Computed values

Crystal	Space group	Case	Theory	Result
Ga6P3As2Sb	P3m1	-	PET-MAD-S 1.6 (machine-learned potential)	shear modulus (Hill average) 41.97 GPa; Young's modulus (Hill average) 104.3 GPa; elastic constant C11 126.3 GPa; elastic constant C12 43.75 GPa; elastic constant C13 28.55 GPa; elastic constant C33 154.6 GPa
NaPbSeCl	R3m	-	MS2	hole mass (harmonic mean over directions) 0.883 m_e
La2Br4ICl	Amm2	-	GW (G0W0 from HSE06)	theoretical band gap 4.45 eV
Ge4SSeTe2	R3m	-0.5% biaxial strain in the (0001) plane	HSE12s	theoretical smallest direct gap 0.923 eV; energy relative to the unstrained cell 0.384 meV/atom; mean in-plane stress, positive in tension -0.496 GPa
normal spinel Al2MgO4	-	-	HISS	theoretical smallest direct gap 8.378 eV
Y2PtAg	Amm2	-	r²SCAN+SOC	theoretical band gap 0.00 eV
Ga3Al2N4P	Cm	-2% biaxial strain in the (010) plane	DFT (r2SCAN)	lowest optical phonon at the zone centre (negative if imaginary) 109.6 cm⁻¹
ZnOsK2C6N6	Fm-3m	-	hybrid DFT (HSE06)	onset of strong absorption (10 per μm) 5.755 eV; reflectance at 589 nm 7.056 %; refractive index at 589 nm 1.723; extinction coefficient at 589 nm 0.000; refractive index at 193 nm 1.742; extinction coefficient at 193 nm 1.272
Pb2Sn2STe2Se	Pm	-	rVV10	hole mass (harmonic mean over directions) 0.445 m_e
SiSe2	Ibam	at 6 GPa	HSE06+D3	lowest optical phonon at the zone centre (negative if imaginary) 88.29 cm⁻¹
Sr-Ni-Au-Ga compound SrNiAuGa	R3m	-	HSE03	theoretical band gap 0.00 eV
Sc2Au4ZnGa	P4/mmm	on the lattice of Sc2Rh4ZnGa	DFT-PBEsol	density of states within about 0.2 eV of the Fermi level 0.414 states/eV per atom
yttrium tantalum germanide (YTaGe)	P4/nmm	-	DFT (r2SCAN)	volume 21.1 Å³/atom
Al3PAs2	Imm2	at 2 GPa	PET-OMat-S (machine-learned potential)	volume 22.0 Å³/atom
indium gallium aluminum phosphide (InGa3Al2P6)	Pmm2	-	PET-OMAD-S+D3(BJ) (machine-learned potential)	energy of formation -0.37 eV/atom
Be2Si2P3As	C2	-	mTASK	hole mass (harmonic mean over directions) 0.292 m_e
Mn-Co-Pd compound Mn4CoPd	P4/mmm	-	MACE-MPA-0 (machine-learned potential)	volume 13.0 Å³/atom
barium calcium iridium nitride (BaCaIr2N2)	P-4m2	-	DFT-PBEsol	volume 18.1 Å³/atom
Ga2AsBi	I-42d	-	PET-MAD-S 1.6 (machine-learned potential)	volume 27.1 Å³/atom
cobalt aluminum tin silicide (Co2Al2SnSi)	Imma	-	GAM	density of states within about 0.4 eV of the Fermi level 0.458 states/eV per atom; spin polarisation near the Fermi level 4.92 %; largest spin moment on one atom 0.524 μB
zinc tin oxide (ZnSnO2)	I4mm	-	evGW0@r²SCAN	theoretical band gap 2.49 eV
Ca-Y compound CaY3	P4/mmm	-	HISS	density of states within about 0.2 eV of the Fermi level 1.278 states/eV per atom; mean Fermi velocity 2.169 10⁵ m/s
YAu2Ge2	I4/mmm	at 9 GPa	hybrid DFT (HSE06)	theoretical band gap 0.00 eV
cesium magnesium phosphide (CsMg4P3)	P4/mmm	on the lattice of CsMg4As3	DFT (r2SCAN)	static permittivity 15.5